Computed values

1. rutile SnO$_{2}$ (space group No. 136), chlorine incorporated on the oxygen sublattice (Cl$_{\mathrm{O}}$), charge state +1, free-carrier scattering neglected, defect concentration 1 × 10²⁰ cm⁻³, directionally averaged: HSE06 (partly with r²SCAN force constants) + T-matrix and Boltzmann transport (remark: the same calculation in r2SCAN missed its lab check on dopants that give free carriers; rough, as an atom is too loosely held to be harmonic) lattice thermal conductivity at 300 K (with only the defect's mass change) 46.4 W/(m K)
2. In-Ga-O in the amorphous phase (In:Ga at. ratio 1:5), O atom (neighbours Ga at 1.83 Å (which has 4 O), Ga at 1.92 Å (5 O), Ga at 2.05 Å (5 O)), defect-free, melt-quenched sample 1, broadened by 1 eV, energy scale aligned to the experimental peak of ZnO: r²SCAN with a full core hole (remark: not checked against measurements; a learned potential made the glass) peak cross-section of the O K-edge absorption (1st of 2 peaks) 1.25 Mb, peak cross-section of the O K-edge absorption (2nd of 2 peaks) 0.63 Mb
3. 4H-SiC (space group P63mc), Sc on Si's site next to a vacancy of C, 4H polytype, charge 0, spin 1/2, on the hexagonal site of C and the quasi-cubic site of Si, about Cs symmetry, nucleus: Si with 3 C at 1.86 to 1.88 Å, with the most spin: r²SCAN on HSE06 geometries (remark: the isotropic part lacks core polarization) isotropic ²⁹Si hyperfine coupling a -248 MHz, axial ²⁹Si hyperfine coupling b (A∥ = a + 2b) -42.0 MHz
4. Cl/Ge(001)-(2×1), reaction SiH2(g) + Cl* → SiH2Cl* (insertion in a surface bond) at a surface Sn atom next to Ge, 2.56 nm² supercell: rev-vdW-DF2//r²SCAN+rVV10 (remark: not checked against measurements; a structure isn't fully relaxed) adsorption energy before reaction (negative if bound) -1.83 eV, reaction energy (from the separated reactants to the product) -3.02 eV